First-principles data

1. thermal ALD of Mo on Mo(110) using Mo(CH2CHCHCH2)3 and H2, doses: 10 Pa for 2 s then 100 Pa for 10 s, with 5 s purges: a mean-field microkinetic model on optB88-vdW//rev-vdW-DF2 (worse than guessing on published processes) (remark: this model missed its lab check; the precursor already loosens a ligand as it lands; the model has no sink for the precursor's carbon, so any that stays limits growth; no growth of Mo, with solid MoC favoured; that may be false, as this functional puts deposition too far uphill) net Mo growth per cycle (100 °C) 0.00 atoms/nm²